| compound | symmetry | method | result |
|---|---|---|---|
| Nb3Mo7 | C2/m | r²SCAN+rVV10 | density 9.78 g/cm³; energy above competing phases 6 meV/atom; cohesive energy 6.33 eV/atom; states at Fermi level 0.47 per eV per atom |
| HfTi2N | C2/m | DFT (r2SCAN) | density 7.93 g/cm³; energy above competing phases 80 meV/atom; cohesive energy 6.17 eV/atom; states at Fermi level 0.53 per eV per atom |
| dolomite-type BaSn(BO<sub>3</sub>)<sub>2</sub> | - | DFT (r2SCAN) | density 4.80 g/cm³; energy above competing phases -21 meV/atom; cohesive energy 6.05 eV/atom |
| triclinic CaNi<sub>8</sub>Co<sub>3</sub>(PO<sub>4</sub>)<sub>8</sub> | P1 | r²SCAN+U | density 4.15 g/cm³; energy above competing phases 12 meV/atom |
| tetragonal LaPt<sub>3</sub>As | P4/nmm | DFT (r2SCAN) | density 13.72 g/cm³; energy above competing phases 36 meV/atom; cohesive energy 5.77 eV/atom; states at Fermi level 0.36 per eV per atom |
| trigonal Ni<sub>15</sub>ZnSi<sub>24</sub> | P3m1 | DFT (r2SCAN) | density 5.18 g/cm³; energy above competing phases 48 meV/atom; cohesive energy 4.92 eV/atom; states at Fermi level 0.24 per eV per atom |
| rhombohedral InSb<sub>2</sub>Se<sub>4</sub> | R-3m | r²SCAN+rVV10 | density 6.07 g/cm³; energy above competing phases 90 meV/atom; cohesive energy 3.05 eV/atom; states at Fermi level 0.76 per eV per atom |
| tetragonal PrAgSb<sub>2</sub> | P4/nmm | r²SCAN+rVV10 | density 7.93 g/cm³; energy above competing phases -70 meV/atom; states at Fermi level 0.20 per eV per atom |
| Zr2Cu2In | P42/mnm | DFT (r2SCAN) | density 7.90 g/cm³; energy above competing phases -61 meV/atom; cohesive energy 4.65 eV/atom; states at Fermi level 0.40 per eV per atom |
| monoclinic Bi<sub>3</sub>TeSe<sub>3</sub> | P2<sub>1</sub>/m | r²SCAN+rVV10 | density 7.29 g/cm³; energy above competing phases 116 meV/atom; cohesive energy 2.87 eV/atom; states at Fermi level 0.36 per eV per atom |
| Hf24CrGe15 | Imm2 | DFT (r2SCAN) | density 11.98 g/cm³; energy above competing phases 41 meV/atom; cohesive energy 6.05 eV/atom; states at Fermi level 0.60 per eV per atom |
| triclinic NiV<sub>9</sub>O<sub>15</sub> | P-1 | DFT (r2SCAN) | density 5.08 g/cm³; energy above competing phases 28 meV/atom; cohesive energy 6.11 eV/atom; states at Fermi level 0.37 per eV per atom |